Calculated properties

| compound | symmetry | case | method | remark | result |
|---|---|---|---|---|---|
| dissociation of Ru(hfac)(CO)* into Ru(CO)* and hfac* on Ru(0001) | - | hfac: hexafluoroacetylacetonate | harmonic transition-state theory on r2SCAN+rVV10//rev-vdW-DF2 | the same calculation in rev-vdW-DF2 missed its lab check on barriers; the saddle has no imaginary mode on a rigid slab | log10 of the forward rate constant in s⁻¹ (200 °C) 5.4; log10 of the forward rate constant in s⁻¹ (300 °C) 6.7; log10 of the forward rate constant in s⁻¹ (400 °C) 7.6; log10 of the backward rate constant in s⁻¹ (300 °C, per site at unit coverages) 7.6 |
| alpha-quartz O2Si | - | silicon-site palladium, N↑ − N↓ equivalent to 2 μB at q = 0 and 1 μB at q = -1, higher-lying local minimum at q = 0 | DFT-HSE06 | a lower state was found; such values missed their lab check | emission width at 0 K (electron capture at charge 0) 0.54 eV; emission width at 0 K (hole capture at charge -1) 0.54 eV |
| amorphous Si3N4 with 4.3 NH2 and 4.3 NH per nm² | - | O atom (bonded to 2 O) of intact adsorbed O3, coverage 0.86 per nm² | r2SCAN ΔSCF on r2SCAN+rVV10 geometries | its lab check passed, but had no case like this; one small patch, and a learned potential made the glass; the surface is metastable, as it has a lower form; at best metastable, as a reacted form is lower; less sure, as electrons probably drifted into a level that the hole pulls down | core-level O 1s binding energy (from the vacuum level of the adsorbate-free surface, calibrated to one measured line) 537.91 eV |
| hydroxylated α-Al2O3(0001), with 15.3 bridging OH per nm² | - | surface O atom (bonded to H and 2 Al, and to Al of the adsorbate; donating an H bond to O; 0.1 Å below the adsorbate-free surface's top heavy atom) beside the adsorbed product of the step O-AlMe2* + O3 → O-AlMe(OOOMe)* (earlier: AlMe3 monomer binds at O-H and loses Me as CH4), coverage 0.73 per nm² | PBEsol ΔSCF on r2SCAN+rVV10 geometries | its lab check passed, but had no case like this; the product may have lower forms | core-level O 1s binding energy (from the vacuum level of the adsorbate-free surface, calibrated to one measured line) 535.88 eV; core-level O 1s binding-energy shift (relative to the substrate's own line) 1.54 eV |
| amorphous InGaZnO4 of low density (5.24 g/cm³) | - | Ga atom (bonded to 4 O at 1.81 to 1.91 Å), defect-free, quenched sample 2 | DFT-r2SCAN | such values missed their lab check; a learned potential made the glass | quadrupole coupling C_Q of ⁷¹Ga 21.1 MHz; field-gradient asymmetry η 0.89 |
| gas-phase dissociative electron attachment e⁻ + GaMe2 → GaMe + CH3⁻ | - | - | PBE0-D3(BJ)//ωB97X-D3(BJ) | not checked against measurements | thermochemical threshold energy at 0 K 1.52 eV |
| clean Cu(111) vs. amorphous SiO2 with 4.1 OH/nm² | - | initial uptake of HfCl4 after the inhibitor 2,2,6,6-tetramethyl-3,5-heptanedione (enol) (100 Pa; a full layer wherever it stays), gas-phase precursor at a pressure of 10 Pa | transition-state theory on rev-vdW-DF2//r2SCAN+rVV10 (no better than guessing on published processes) | this method missed its lab check on sticking probabilities; first steps on ideal surfaces, not a film's selectivity; one patch of a glass that a learned potential made; the limits are for a further step that takes 1 s or no time; the slab has a lower form; this approach missed its lab check on selectivity; uptake on Cu(111) may be too high; uptake on SiO2 is rough | lower limit of log10 of the uptake rate on Cu(111) over that on SiO2 (150 °C) -8.7; lower limit of log10 of the uptake rate on Cu(111) over that on SiO2 (250 °C) -9.8; lower limit of log10 of the uptake rate on Cu(111) over that on SiO2 (350 °C) -10.1; upper limit of log10 of the uptake rate on Cu(111) over that on SiO2 (150 °C) 0.1; upper limit of log10 of the uptake rate on Cu(111) over that on SiO2 (250 °C) 0.4; upper limit of log10 of the uptake rate on Cu(111) over that on SiO2 (350 °C) 0.9 |
| a-SiOC (9 at.% C, H-free, Si42C10O64 supercell) | - | reaction Si-O + H2 → Si-H + H-O of one molecule with one Si-O bond, single typical site: bond length 1.61 Å, Si under attack with 4 O neighbors, departing O with 2 Si neighbors and a bond angle of 129° | r2SCAN+rVV10 | barely checked against measurements; the glass is a bond-switching model; probably about 0.2 eV too low, to judge by coupled cluster on molecules; the attacked bond doesn't fully break | transition-state energy (relative to the free gas and the empty glass) 2.60 eV; activation barrier (from the molecule's lowest state beside the bond) 2.31 eV |
| bare Si(100), with buckled dimers (p(2×2)) | - | C atom (in C2H5; bonded to 2 H and C, and to Si of the surface) of reacted AlEt3 (split into C4H10Al (on Si) and C2H5 (on Si)), coverage 0.85 per nm² | HSE06 ΔSCF on r2SCAN+rVV10 geometries | its lab check passed, but had no case like this; other products may be lower | core-level C 1s binding energy (from the vacuum level of the adsorbate-free surface, calibrated to one measured line) 288.97 eV |
| elementary step *Al(acac)Cl2 → *AlCl2 + *acac on NiAl(110) (Al/Ni-terminated) | - | acac: acetylacetonate | rev-vdW-DF2 | - | Al-O distance in the transition state (breaking bond) 2.50 Å; magnitude of the transition state's imaginary frequency (rigid slab) 141 cm-1; net Bader charge on the adsorbate in the transition state -0.67 e; zero-point correction to the forward barrier -0.04 eV |
| free-standing HfO2 slab (parent phase: monoclinic P21/c, orientation: (110), cation layers: 3) | - | without adsorbed species | PBEsol on r2SCAN+rVV10 geometries | not checked against measurements; it may have no barrier to the lower form; only metastable | surface energy (mean of both faces) 1.9 J/m2; energy relative to the bulk monoclinic (P21/c) phase 1476.3 meV per cation; magnitude of the difference between its faces' vacuum levels 0.08 eV |
| the aqueous cleavage of the In-O bond of In(OH)F(H2O)-OIn(OH)2(H2O) (a cluster model of In2O3) by HF | - | 3 further explicit waters, etchant at 1 mol/L, a path on which the metal first binds the new group | PBE0-D3(BJ)/SMD//B3LYP-D4 | this method missed its lab check; the metal has fewer neighbors than in many solids, so may react far more easily than its film; the metal may hold too few waters; ωB97M-V's barriers on metals are below measured ones; forms with a further bridge, which can be much lower, were left out | Gibbs energy barrier at 25 °C (largest rise from the reactants or any minimum reached first) 37.2 kJ/mol; log10 of the Eyring rate per bond in s⁻¹ (25 °C, 1 mol/L of etchant) 6.3 |
| bare Cu(100) | - | reaction SiMe3(NMe2) → SiMe3* + NMe2* (SiMe3(NMe2) = (dimethylamino)trimethylsilane), 1.01 nm² cell | r2SCAN+rVV10 | not checked against measurements | reaction energy (from the separated reactants to the adsorbed products) -0.81 eV |
| bare molybdenum(110) | - | reaction OctPO3H2 → C8H18O3P* + H* (by O-H scission; OctPO3H2 = octylphosphonic acid), simulation cell cross-section 1.54 nm² | optB88-vdW//r2SCAN+rVV10 | r2SCAN+rVV10 missed its lab check on barriers; crowded by its periodic images | activation barrier (from the adsorbed state) 0.16 eV; transition-state energy (relative to the separated reactants) -2.13 eV |
| OZn | - | oxygen monovacancy adjacent to a hydrogen interstitial, N↑ − N↓ equivalent to 1 μB at q = +2 and 0 μB at q = +1, higher-lying local minimum at q = +1 | DFT-r2SCAN | one charge is never the lowest (negative U); the pair isn't bound at some charges; one charge would lose its carrier to a band | mass-weighted displacement ΔQ between the charge states (+2/+1) 5.94 amu^½ Å; largest displacement of an atom between the charge states (+2/+1) 0.39 Å |
| ZrO2 in the tetragonal P42/nmc phase with 3.12% anion-site N substitution and compensating vacancies on 1.56% of the O sites | - | epitaxially matched to polar-phase (001) at +2% in-plane biaxial strain, oriented to minimize its own energy, Zr32O61N2 cell | DFT-r2SCAN | not checked against measurements; the tetragonal cell is distorted, and is tetragonal only on average | shortest edge of the pseudocubic cell 5.165 Å; middle edge of the pseudocubic cell 5.176 Å; longest edge of the pseudocubic cell 5.387 Å |
| fourth intermediate in the aqueous cleavage of the Si-N bond of Si(NH2)(OH)2-NH2 (a cluster model of silicon nitride) by HF with H3O⁺ | - | 3 further explicit waters, etchant at 1 mol/L, its parts already together, associative path; at this point: adduct | B3LYP-D4/C-PCM | - | Si-N distance (bond to the leaving group) 1.955 Å; Si-F distance (new bond) 1.637 Å; angle between the new bond and the bond to the leaving group 86 degrees |
| gas-phase bond cleavage in NiO2⁻ yielding NiO + O⁻ | - | - | ωB97M-V//ωB97X-D3(BJ) | not checked against measurements; unsure, as CCSD(T) disagrees; a ground state's spin is unsure | dissociation energy at 0 K 4.71 eV |
| cyclo[C(CHCH3)CHCHCHCH]* + O* → cyclo[C(CHCH2)CHCHCHCH]* + OH* on Ir(111) | - | - | rev-vdW-DF2 | not checked against measurements | reaction energy (each species adsorbed separately) 0.15 eV |
| Al3Ti | I4/mmm, tetragonal | freestanding 0.46-nm-thick (112)-oriented thin film, D022 structure, 2 atomic layers | RPBE on rescaled r2SCAN geometries | not checked against measurements | excess energy over the bulk crystal (0 K) 0.548 eV/atom; excess energy per nominal surface area (0 K) 1.25 J/m² |
| the gas-phase reaction HfCp2Cl2 + SiH3OH → Hf(OSiH3)Cp2Cl + HCl | - | second reactant: a molecular model of a lone silanol, in its smallest model; surface modeled: silica | transition-state theory with Eckart tunneling on PBE0-D3(BJ)//ωB97X-D3(BJ) | not checked against measurements | log10 of the rate constant in cm³ molecule⁻¹ s⁻¹ (100 °C, high-pressure limit) -16.0; log10 of the rate constant in cm³ molecule⁻¹ s⁻¹ (200 °C, high-pressure limit) -15.8; log10 of the rate constant in cm³ molecule⁻¹ s⁻¹ (300 °C, high-pressure limit) -15.7; log10 of the rate constant in cm³ molecule⁻¹ s⁻¹ (400 °C, high-pressure limit) -15.6 |
| gaseous CHI3 | - | - | PBE0-D3(BJ) | - | C-H distance (centre to ligand) 1.083 Å; C-I distance (centre to ligand) 2.129 Å; intrinsic atomic orbital charge on the central C -0.56 e; Bader charge on the central C -0.50 e |
| gas-phase reaction ZnEt2(C2H4) → ZnEt2 + C2H4 | - | - | r2SCAN-D4//PBE0-D3(BJ) | not checked against measurements; a ligand is only loosely held | bond dissociation enthalpy at 298 K 13.1 kJ/mol |
| dielectric stack of HfO2 on nitrided SiO2 on the (001) surface of silicon | - | N atom (bonded to 2 Si at 1.68 to 1.70 Å and 1 Hf at 2.13 Å; 0.5 Å into the amorphous SiO2 from the SiO2/HfO2 interface nearest the channel's lower face) in a stack | PBEsol ΔSCF on HSE06 geometries | atoms' shifts narrowly missed their lab check; one small model of the interface; a final state kept from drawing electrons into an empty level | core-level N 1s binding energy (from the valence band maximum of Si, calibrated to one measured line) 397.00 eV |